Computed values

marcasite-type NaO₂ / DFT (r2SCAN) / average Bader charge of Na: 0.89 e / average Bader charge of O: -0.44 e
RaAlSi5O2N7 (space group P1) / DFT (r2SCAN) / average Bader charge of Ra: 1.63 e / average Bader charge of Al: 2.53 e / average Bader charge of Si: 3.22 e / average Bader charge of O: -1.71 e / average Bader charge of N: -2.40 e
TlYbI₃ (space group Cmcm) / r2SCAN+rVV10 / average Bader charge of Tl: 0.62 e / average Bader charge of Yb: 1.49 e / average Bader charge of I: -0.70 e
Hf₅Bi (space group Cmmm) / DFT (r2SCAN) / average Bader charge of Hf: 0.28 e / average Bader charge of Bi: -1.40 e
C₆H₁₀O₅ (space group P2₁) / r2SCAN+rVV10 / average Bader charge of C: 0.60 e / average Bader charge of H: 0.23 e / average Bader charge of O: -1.18 e
CsAgHfS₃ (space group P2₁/m) / r2SCAN+rVV10 / average Bader charge of Cs: 0.82 e / average Bader charge of Ag: 0.28 e / average Bader charge of Hf: 2.24 e / average Bader charge of S: -1.11 e
SrCaFeNbO₆ (space group F4̄3m) / r2SCAN+U / average Bader charge of Sr: 1.64 e / average Bader charge of Ca: 1.66 e / average Bader charge of Fe: 1.96 e / average Bader charge of Nb: 2.85 e / average Bader charge of O: -1.35 e
NaPb₂GaBr₆ (space group R3) / r2SCAN+rVV10 / average Bader charge of Na: 0.87 e / average Bader charge of Pb: 1.22 e / average Bader charge of Ga: 0.68 e / average Bader charge of Br: -0.66 e
Ni₂RhGe (space group Fmmm) / DFT (r2SCAN) / average Bader charge of Ni: 0.04 e / average Bader charge of Rh: -0.43 e / average Bader charge of Ge: 0.35 e
Ti₂CrPd (space group P4/mmm) / DFT (r2SCAN) / average Bader charge of Ti: 1.14 e / average Bader charge of Cr: -0.90 e / average Bader charge of Pd: -1.38 e
Sc6Mg3O (space group R-3m) / DFT (r2SCAN) / average Bader charge of Sc: 0.39 e / average Bader charge of O: -1.63 e
C2H20CdN6O12S2 (space group P-1) / r2SCAN+rVV10 / average Bader charge of Cd: 1.47 e / average Bader charge of C: 1.84 e / average Bader charge of O: -1.37 e / average Bader charge of N: -1.32 e / average Bader charge of H: 0.55 e / average Bader charge of S: 4.07 e
TiCoIrPt (space group Pmmm) / DFT (r2SCAN) / average Bader charge of Ti: 1.61 e / average Bader charge of Co: 0.25 e / average Bader charge of Ir: -0.87 e / average Bader charge of Pt: -0.99 e
La₂RhPdAu (space group P2₁/m) / DFT (r2SCAN) / average Bader charge of La: 1.48 e / average Bader charge of Rh: -1.09 e / average Bader charge of Pd: -0.78 e / average Bader charge of Au: -1.08 e
Sc₅Hf₅Sn₆ (space group Amm2) / DFT (r2SCAN) / average Bader charge of Sc: 1.35 e / average Bader charge of Hf: 0.97 e / average Bader charge of Sn: -1.93 e
NaSrVF6 (space group P312) / r2SCAN+U / average Bader charge of Na: 0.90 e / average Bader charge of Sr: 1.76 e / average Bader charge of V: 2.13 e / average Bader charge of F: -0.80 e